DFT results

| Compound | Case | Method | Remark | Core-level Ni 2p3/2 binding-energy shift (relative to the substrate's own line) [eV] |
|---|---|---|---|---|
| bare NiSi (010) substrate (Pnma axes, b < a, c) | surface Ni atom (bonded to 4 Si, and to Cl of the adsorbate; 0.1 Å above the adsorbate-free surface's top heavy atom) beside reacted AlMeCl2 (split into AlCl2 (on Ni and Si) and CH3 (on Si)), coverage 0.89 per nm² | PBEsol ΔSCF on r2SCAN+rVV10 geometries | its lab check passed, but had no case like this; the thin slab distorts; the surface is metastable, as it has a lower form; other products may be lower | -0.93 |